compound  system  theory  remark  result
non-crystalline In–Ga–Zn oxide with [In]:[Ga]:[Zn] = 1:4:1  Ga atom (bonded to 4 O at 1.86 to 1.90 Å) (the higher in coupling of 2 such), melt-quench model no. 1, without defects  r2SCAN with semicore states  such values missed their lab check; a learned potential made the glass  ⁷¹Ga QCC (C_Q) 23.9 MHz
amorphous In-Ga-Zn oxide (In:Ga:Zn = 2:2:1)  Ga atom (bonded to 4 O at 1.82 to 2.00 Å), defect-free, quenched sample 5  r2SCAN with semicore states  such values missed their lab check; a learned potential made the glass  ⁷¹Ga QCC (C_Q) 27.0 MHz
amorphous ternary oxide containing indium and gallium in a mole ratio of 2 to 1  Ga atom (bonded to 6 O at 1.90 to 2.14 Å), melt-quench model no. 2, without defects  HSE06 on r2SCAN geometries  such values missed their lab check; a learned potential made the glass  ⁷¹Ga QCC (C_Q) 23.8 MHz
amorphous Ga2O3  Ga atom (bonded to 4 O; 3.66 Å from the defect) at an O vacancy (charge 0; the missing O was bonded to 3 Ga; nearest metals Ga at 1.4 Å, Ga at 1.6 Å, Ga at 2.1 Å, Ga at 3.0 Å and Ga at 3.4 Å)  r²SCAN  such values missed their lab check; a learned potential made the glass  ⁷¹Ga QCC (C_Q) -11.6 MHz; electric-field-gradient (EFG) asymmetry η 0.82